Calculations on ZrCu₂Sr₂S₅ (space group C2/m) with r²SCAN yield a density of 4.44 g/cm³, an energy above competing phases of -40 meV/atom and a cohesive energy of 4.83 eV/atom. With r2SCAN+rVV10, we obtain for WHg7As16 (space group P1) a density of 7.63 g/cm³, an energy above competing phases of 207 meV/atom, a cohesive energy of 2.41 eV/atom and a states at Fermi level of 0.22 per eV per atom. With r²SCAN, we obtain for FePd4 (space group I4/m) a density of 11.01 g/cm³, an energy above competing phases of 26 meV/atom, a cohesive energy of 4.34 eV/atom and a states at Fermi level of 0.82 per eV per atom. With r²SCAN, we obtain for ordered AgIn₀.₁₂₅Al₀.₈₇₅S₂ (space group I4̄) a density of 4.04 g/cm³, an energy above competing phases of 2 meV/atom and a cohesive energy of 3.92 eV/atom. With r2SCAN+rVV10, we obtain for InBi₃S₆ (space group P2₁/m) a density of 6.17 g/cm³, an energy above competing phases of 24 meV/atom and a cohesive energy of 3.39 eV/atom. With r²SCAN, we obtain for Zr5O2N5 (space group C2/m) a density of 6.45 g/cm³, an energy above competing phases of 58 meV/atom, a cohesive energy of 7.11 eV/atom and a states at Fermi level of 0.09 per eV per atom. With r2SCAN+rVV10, we obtain for Ca3Zr2O7 (space group Cmcm) a density of 4.24 g/cm³, an energy above competing phases of 66 meV/atom and a cohesive energy of 6.74 eV/atom. With r²SCAN, we obtain for B33 NiHf a density of 12.32 g/cm³, an energy above competing phases of -75 meV/atom, a cohesive energy of 6.01 eV/atom and a states at Fermi level of 0.56 per eV per atom.